Within LAK + Landauer transport, the C54 TiSi2(001) / about 5 Å of melt-quenched TiN / C54 TiSi2(001) junction (the lowest in energy of 3 small samples, listed from the bottom up, close-packed rows parallel, with a the shortest axis and c the longest) (remark: the same calculation in r2SCAN missed its lab check on sharp joins of pure metals; a learned potential made the glass; the film has reacted with the leads) is found to have a RA product of 4.25 fΩ m², a mean electron reflectivity of 69.7 % and an area-normalized Landauer conductance of 0.1639 ×10¹⁵ S/m².
F at 6.9 atoms per nm² sandwiched by CsCl-type NiAl(110) on either side (bottom-up layer sequence, 0° between close-packed rows) was studied in r2SCAN + Landauer transport (remark: this method missed its lab check on sharp joins of pure metals; an idealized interface; a lower structure may exist), where its RA product equals 1.08 fΩ m², its mean electron reflectivity equals 52.5 % and its area-normalized Landauer conductance equals 0.4874 ×10¹⁵ S/m².
Within PBEsol + Landauer transport, the Σ3 [1-10] (22-1)/(001) asymmetric tilt boundary in fcc aluminum (remark: the same calculation in r2SCAN missed its lab check) is found to have a RA product of 0.222 fΩ m², a mean electron reflectance with the (22-1) grain as the incident side of 22.8 %, a mean electron reflectance with the (001) grain as the incident side of 27.2 % and an area-normalized Landauer conductance of 1.125 ×10¹⁵ S/m².
the Σ9 (110) twist grain boundary in bcc Ta was studied in LAK + Landauer transport (remark: the same calculation in r2SCAN missed its lab check; may include another fault beside the boundary), where its RA product equals 1.10 fΩ m², its mean electron reflectivity equals 64.2 % and its area-normalized Landauer conductance equals 0.5833 ×10¹⁵ S/m².
Within LAK + Landauer transport, the Σ29 (423)[11-2] symmetric tilt grain boundary in CsCl-type RuAl (remark: the same calculation in r2SCAN missed its lab check on pure metals' clean boundaries) is found to have a RA product of 1.15 fΩ m², a mean electron reflectivity of 61.3 % and an area-normalized Landauer conductance of 0.5311 ×10¹⁵ S/m².
Within LDA + Landauer transport, the hcp Ru(0001) / 12 atomic planes of O-terminated rutile RuO2(100) / hcp Ru(0001) junction (listed from the bottom up, matched at 12:5:12 surface cells, strained by up to 3%, close-packed rows parallel) (remark: the same calculation in r2SCAN missed its lab check on sharp joins of pure metals; an idealized interface; a layer is distorted or partly rebuilt; its magnetic state is unsure; a lower structure may exist) is found to have a RA product of 2.70 fΩ m², a mean electron reflectivity of 82.2 % and an area-normalized Landauer conductance of 0.3048 ×10¹⁵ S/m².
C at 12.3 atoms per nm² sandwiched by MnP-type NiSi(010) on either side (bottom-up layer sequence, 0° between close-packed rows) was studied in PBEsol + Landauer transport (remark: the same calculation in r2SCAN missed its lab check on sharp joins of pure metals; an idealized interface; a lower structure may exist), where its RA product equals 2.08 fΩ m², its mean electron reflectivity equals 54.2 % and its area-normalized Landauer conductance equals 0.2607 ×10¹⁵ S/m².
Within LAK + Landauer transport, the hcp Ru(0001) / 7 atomic planes of N-terminated WC-type TaN(0001) / hcp Ru(0001) junction (stacking sequence from the bottom, 16:13:16 surface-cell match, coherency strain at most 1.4%, relative azimuthal rotation of close-packed rows between neighbours 14° then 14°) (remark: the same calculation in r2SCAN missed its lab check on sharp joins of pure metals; an idealized interface) is found to have a RA product of 10.6 fΩ m², a mean electron reflectivity of 94.7 % and an area-normalized Landauer conductance of 0.08939 ×10¹⁵ S/m².
the (32-51) twin boundary of HCP Ru was studied in LAK + Landauer transport (remark: the same calculation in r2SCAN missed its lab check), where its RA product equals 0.525 fΩ m², its mean electron reflectivity equals 44.0 % and its area-normalized Landauer conductance equals 0.8388 ×10¹⁵ S/m².
the Σ83 (119)[1-10] symmetric tilt grain boundary in fcc Ir was studied in PBEsol+SOC + Landauer transport (remark: the same calculation in r2SCAN missed its lab check; may not be converged), where its RA product equals 0.614 fΩ m², its mean electron reflectivity equals 54.3 % and its area-normalized Landauer conductance equals 0.8850 ×10¹⁵ S/m².
Within r2SCAN + Landauer transport, the bcc Mo(110) / 7.2 N atoms per nm² / hcp Ru(0001) junction (layers listed bottom to top, 14:15 commensurate supercell, up to 1.4% strain, close-packed directions misaligned by 11° between successive crystals) (remark: this method missed its lab check on sharp joins of pure metals; an idealized interface) is found to have a RA product of 1.17 fΩ m², a ⟨R⟩ for electrons impinging from the bottom Mo lead of 55.2 %, an average electron reflection coefficient, incident from the top Ru of 68.3 % and an area-normalized Landauer conductance of 0.5288 ×10¹⁵ S/m².
the Cu/Cu via interface, fcc (111) on both sides, with 3 Si atoms/nm² at the interface (bottom to top, close-packed rows parallel, leads twinned) was studied in PBEsol + Landauer transport (remark: the same calculation in r2SCAN missed its lab check on sharp joins of pure metals; an idealized interface), where its RA product equals 0.127 fΩ m², its mean electron reflectivity equals 12.4 % and its area-normalized Landauer conductance equals 0.9762 ×10¹⁵ S/m².
Within LAK + Landauer transport, the Σ17 (223)[1-10] symmetric tilt grain boundary in CsCl-type RhAl (remark: the same calculation in r2SCAN missed its lab check on pure metals' clean boundaries) is found to have a RA product of 3.34 fΩ m², a mean electron reflectivity of 57.7 % and an area-normalized Landauer conductance of 0.1726 ×10¹⁵ S/m².
Within LAK + Landauer transport, the asymmetric 50.1° grain boundary (2 -3 0)/(-2 8 -7) (Σ39) in L12 Al3Sc (remark: the same calculation in r2SCAN missed its lab check on pure metals' clean boundaries) is found to have a RA product of 1.83 fΩ m², a mean electron reflectance with the (2 -3 0) grain as the incident side of 51.1 %, a mean electron reflectance with the (-2 8 -7) grain as the incident side of 51.0 % and an area-normalized Landauer conductance of 0.2783 ×10¹⁵ S/m².
Within PBEsol + Landauer transport, the hcp Ru(0001) / 4 atomic planes of hcp Ti(0001) / hcp Ru(0001) junction (stacking sequence from the bottom, 16:13:16 surface-cell match, coherency strain at most 1.5%, relative azimuthal rotation of close-packed rows between neighbours 14° then 14°) (remark: the same calculation in r2SCAN missed its lab check on sharp joins of pure metals; an idealized interface) is found to have a RA product of 1.56 fΩ m², a mean electron reflectivity of 72.3 % and an area-normalized Landauer conductance of 0.4642 ×10¹⁵ S/m².
the Σ57 (558)[1-10] symmetric tilt grain boundary in bcc Nb was studied in r2SCAN + Landauer transport (remark: this method missed its lab check; may not be converged), where its RA product equals 0.504 fΩ m², its mean electron reflectivity equals 48.6 % and its area-normalized Landauer conductance equals 0.9644 ×10¹⁵ S/m².